Calculated properties

reduced-density amorphous InGaZnO4 (ρ = 4.75 g cm⁻³), O atom (bonded to 1 In, 1 Ga and 2 Zn at 1.87 to 2.26 Å), defect-free, quenched sample 8 by r2SCAN meta-GGA (remark: such values missed their lab check; a learned potential made the glass) → ¹⁷O C_Q -4.11 MHz, electric-field-gradient (EFG) asymmetry η 0.66